First-principles data

compound & space group & system & method & remark & result \\
\hline
Mo$_{4}$Cr & I4/m, tetragonal & - & r²SCAN & - & N(E) within ~0.2 eV of E$_{F}$ 0.620 states/eV per atom \\
V$_{3}$N$_{2}$ & R$\bar{3}$c, rhombohedral & - & rSCAN & - & N(E) within ~0.2 eV of E$_{F}$ 0.698 states/eV per atom \\
LaPt$_{2}$Si & R$\bar{3}$m, rhombohedral & - & vdW-DF2 & - & N(E) within ~0.2 eV of E$_{F}$ 0.596 states/eV per atom; average band velocity magnitude at E$_{F}$ 5.481 10⁵ m/s \\
TiTaCu & P4/nmm, tetragonal & pressure: 9 GPa & rVV10 & - & N(E) within ~0.2 eV of E$_{F}$ 0.925 states/eV per atom \\
Ta2AgCu & P4mm & - & rVV10 & - & N(E) within ~0.2 eV of E$_{F}$ 0.883 states/eV per atom; average band velocity magnitude at E$_{F}$ 3.663 10⁵ m/s \\
La$_{2}$CdCu & P4/mmm, tetragonal & cell parameters taken from La$_{2}$AgCu & GGA-PBEsol & - & N(E) within ~0.2 eV of E$_{F}$ 0.934 states/eV per atom; average band velocity magnitude at E$_{F}$ 3.645 10⁵ m/s; Drude plasma energy ħω_p averaged over directions 4.460 eV; unscreened plasma energy in the basal plane 4.405 eV; Drude plasma energy ħω_p along the c axis 4.566 eV; direction-averaged resistivity scaling figure of merit (ρ$_{0λ}$) 11.88 10⁻¹⁶ Ω m² \\
Mg3Sr & Fm-3m & - & GGA-PBEsol & doubtful: the k-mesh, or the interpolation on it, may be too coarse & N(E) within ~0.2 eV of E$_{F}$ 0.681 states/eV per atom; average band velocity magnitude at E$_{F}$ 5.188 10⁵ m/s \\
Sr2CaInN & P4/mmm & - & HSE06 & - & N(E) within ~0.2 eV of E$_{F}$ 0.673 states/eV per atom \\
SrCuGe$_{3}$ & I4mm, tetragonal & cell parameters taken from SrPtGe$_{3}$ & SOGGA & - & N(E) within ~0.2 eV of E$_{F}$ 0.243 states/eV per atom \\
Hf$_{2}$NiGa$_{3}$ & R$\bar{3}$m, rhombohedral & - & rMS-RPBEl & - & N(E) within ~0.2 eV of E$_{F}$ 0.759 states/eV per atom \\
TaMoW$_{6}$ & Cmmm, orthorhombic & - & r2SCAN-L & - & N(E) within ~0.2 eV of E$_{F}$ 0.413 states/eV per atom \\
Zr$_{2}$AlC & P6$_{3}$/mmc, hexagonal & cell parameters taken from Ta$_{2}$AlC & HSE06 & - & N(E) within ~0.2 eV of E$_{F}$ 0.295 states/eV per atom \\